We ran B3LYP-D4/C-PCM on the first TS of the aqueous Ti(OH)$_3$-OTi(OH)$_3$ + H$_3$PO$_4$ reaction (Ti-O bond breaking, cluster model of TiO$_2$) (3 further explicit waters, etchant at 1 mol/L, a path on which the metal first binds the new group; at this point: Ti-O forms) and found that its distance between the central Ti and the leaving O is 1.798 Å, its imag. freq. (abs. value) is 86 1/cm, its length of the partially formed Ti-O bond is 2.870 Å and its angle between the incoming and leaving groups at the reaction center is 78 deg. We ran ωB97X-D3(BJ) on gaseous Ti(OiPr)3⁺ (singlet, cation of: triisopropoxotitanium) and found that its titanium–oxygen distance (centre to ligand) is 1.728 Å and its O–Ti–O angle is 115 deg.